With r²SCAN, we obtain for Ni3Pt2Co3 [No. 166] a calculated energy gap of 0.00 eV.
Calculations on Zn4La3Si2 [No. 189] with r²SCAN yield a calculated energy gap of 0.00 eV.
With GGA-PBEsol, we obtain for Zn5Cd3S6Te2 [No. 156] (+0.8% biaxial strain in the (0001) plane) a calculated energy gap of 0.28 eV.
With HSEsol, we obtain for Sr2CaPBi [P4/mmm] a calculated energy gap of 0.24 eV.
Calculations on C3Cl6 [P-1] with HSE06+D3(BJ) yield a calculated energy gap of 4.52 eV.
With HSE, we obtain for La4ZrN5 [I4/m] a calculated energy gap of 0.00 eV.
With HSE, we obtain for SnGe3Te4 [No. 166] a calculated energy gap of 0.37 eV.
With GGA-PBEsol, we obtain for Sr4GaSi3 [Pmm2] (-0.5% uniaxial strain along [001]) a calculated energy gap of 0.00 eV.
Calculations on GaNiKF6 [No. 149] (spins 120° spiral) with HSEsol yield a calculated energy gap of 6.40 eV.
With HSE, we obtain for CuRuCaSi2 [No. 22] (F222 order) a calculated energy gap of 0.00 eV.
With mBEEF, we obtain for TiZr4O5 [No. 12] a calculated energy gap of 0.00 eV.
Calculations on TcRb2CsO4 [No. 82] with HSE yield a calculated energy gap of 2.27 eV.
Calculations on Zn6MgS6Se [No. 160] (at 1 GPa) with HSE yield a calculated energy gap of 2.81 eV.
With HSE, we obtain for Pb3ZnS4 [No. 166] a calculated energy gap of 0.64 eV.
With GGA-PBEsol, we obtain for CoNiAl6 [R3m] a calculated energy gap of 0.00 eV.
Calculations on Ca3PBrCl2 [No. 123] with HSE yield a calculated energy gap of 2.66 eV.